Simulation summary

the transition state of the gas-phase ligand exchange MoO2Cl2 + Ga(CH3)3 → MoO2(CH3)Cl + Ga(CH3)2Cl, singlet path / ωB97X-D3(BJ) / magnitude of the imaginary frequency: 109 cm-1 / O-Ga distance (additional bond between the two reactants): 2.21 Å / O-Ga Mayer bond order (additional bond between the two reactants): 0.18 / total Hirshfeld charge on the first reactant's atoms: 0.06 e
SiHCl₃ + HBr → SiBrCl₃ + H₂ protolysis transition state in the gas phase, on the singlet surface / ωB97X-D3(BJ) / magnitude of the imaginary frequency: 896 cm-1 / Si-H distance (additional bond between the two reactants): 1.80 Å / Si-H Mayer bond order (additional bond between the two reactants): 0.22 / total Hirshfeld charge on the first reactant's atoms: 0.11 e
the transition state of the gas-phase protolysis Co(CH2CHCH2)(CO)3 + HN(CH3)2 → Co(N(CH3)2)(CO)3 + CH3CHCH2, triplet path / ωB97X-D3(BJ) / magnitude of the imaginary frequency: 1538 cm-1 / total Hirshfeld charge on the first reactant's atoms: 0.02 e / net spin population on the first reactant's atoms: 1.90
transition state of the gas-phase abstraction Cu(Me-amd) + H → Cu(CH3NC(CH3)NCH2) + H2, doublet path; Me-amd: N,N'-dimethylacetamidinate / ωB97X-D3(BJ) / magnitude of the imaginary frequency: 1009 cm-1 / Cu-H distance (additional bond between the two reactants): 1.59 Å / Cu-H Mayer bond order (additional bond between the two reactants): 0.54 / total Hirshfeld charge on the first reactant's atoms: 0.10 e / net spin population on the first reactant's atoms: 0.87